Computed values

Formula	Space group	Functional	Remark	Alloy formation enthalpy from the Imm2 parent compounds GaAl2N3 and BAl2N3 [meV per atom]
GaBAl4N6	Cm	HSE06	doubtful: it includes the strain energy of another functional's geometry	27.68